Q: What does GGA-PBE give for TiSi2C3 (I-4m2) (+1% biaxial strain in the (001) plane)?
A: The hole mass (harmonic mean over directions) is 0.740 m_e, the energy relative to the unstrained cell is 2.121 meV/atom and the mean in-plane stress, positive in tension is 3.214 GPa.

Q: What does GLLB-SC give for Al3P2Sb (No. 119) (remark: doubtful)?
A: The hole mass (harmonic mean over directions) is 0.380 m_e.

Task: estimate the r²SCAN result for GaBP2 (No. 160).
Answer: hole mass (harmonic mean over directions) 0.262 m_e

Q: What does optB88-vdW give for zinc-blende SiC (-2.4% uniaxial strain along [110])?
A: The hole mass (harmonic mean over directions) is 0.521 m_e, the energy relative to the unstrained cell is 9.111 meV/atom and the uniaxial stress, positive in tension is -11.84 GPa.
In the lab, unstrained SiC (3C, F-43m) shows a hole mass of 0.45 m_e.

Q: What does r²SCAN give for oldhamite (CaS)?
A: The hole mass (harmonic mean over directions) is 0.524 m_e.

Task: estimate the r²SCAN result for CuAu-ordered Ga0.5Al0.5As (No. 115).
Answer: hole mass (harmonic mean over directions) 0.197 m_e

Q: What does GGA-PBEsol give for Mg2H3F (No. 74)?
A: The hole mass (harmonic mean over directions) is 1.096 m_e, the shear modulus (Hill average) is 36.16 GPa, the Young's modulus (Hill average) is 90.44 GPa, the highest zone-centre vibration of the computed cell is 1461 cm⁻¹, the energy of mixing from MgF2 and MgH2 in the P42/mnm structure is 20.66 meV/atom and the Poisson's ratio (Hill average) is 0.251.

Q: What does GGA-PBE give for Al3AsSb2 (I-4m2)?
A: The hole mass (harmonic mean over directions) is 0.171 m_e.

Task: estimate the rSCAN result for rock-salt RbH (Fm-3m).
Answer: hole mass (harmonic mean over directions) 0.975 m_e

Q: What does mBJ give for ordered Sn0.5Si0.5O2 (No. 82) (on the lattice of GeSiO4) (remark: doubtful)?
A: The hole mass (harmonic mean over directions) is 4.445 m_e.

Task: estimate the AM05 result for KN3 (No. 166).
Answer: hole mass (harmonic mean over directions) 2.379 m_e

Task: estimate the MS2 result for MgZnSSe (No. 156) (at 3 GPa).
Answer: hole mass (harmonic mean over directions) 0.581 m_e

Q: What does PBE+D3(BJ) give for zinc-blende BeTe?
A: The hole mass (harmonic mean over directions) is 0.269 m_e.

Q: What does WC give for B3 AlAs (at 1.5 GPa)?
A: The hole mass (harmonic mean over directions) is 0.237 m_e.

Task: estimate the DFT-LDA result for InAlSb2 (P-4m2).
Answer: hole mass (harmonic mean over directions) 0.062 m_e

Task: estimate the GGA-PBE result for YGaN2 (No. 156) (-1% biaxial strain in the (0001) plane) (remark: doubtful).
Answer: hole mass (harmonic mean over directions) 4.350 m_e

Task: estimate the GGA-PBE result for HfSnO4 (I41md).
Answer: hole mass (harmonic mean over directions) 1.815 m_e and energy of mixing from SnO2 and HfO2 in the P42/mnm structure 28.82 meV/atom

Task: estimate the GGA-PBEsol result for BeZnS2 (No. 115) (-1.2% uniaxial strain along [100]).
Answer: hole mass (harmonic mean over directions) 0.430 m_e, energy relative to the unstrained cell 0.988 meV/atom and uniaxial stress, positive in tension -1.523 GPa

Q: What does DFT-LDA give for MgAl2O4 spinel?
A: The hole mass (harmonic mean over directions) is 2.628 m_e.

Task: estimate the GGA-PBEsol result for PtS (No. 131) (remark: doubtful).
Answer: hole mass (harmonic mean over directions) 0.331 m_e

Task: estimate the r²SCAN+D3(BJ) result for berndtite (SnS2) (No. 164) (-2% biaxial strain in the (0001) plane).
Answer: hole mass (harmonic mean over directions) 0.556 m_e, energy relative to the unstrained cell 10.13 meV/atom and mean in-plane stress, positive in tension -3.614 GPa

Q: What does DFT-LDA give for K2PdBr4 (No. 123) (+2% uniaxial strain along [001]) (remark: doubtful)?
A: The hole mass (harmonic mean over directions) is 2.669 m_e.

Q: What does GGA-PBE give for cubic CdTe (-0.5% biaxial strain in the (001) plane)?
A: The hole mass (harmonic mean over directions) is 0.139 m_e, the energy relative to the unstrained cell is 0.262 meV/atom and the mean in-plane stress, positive in tension is -0.194 GPa.
Measurements on unstrained CdTe (zincblende, F-43m) find a hole mass of 0.66 m_e.

Task: estimate the r²SCAN result for Sc2GaN3 (No. 71).
Answer: hole mass (harmonic mean over directions) 0.461 m_e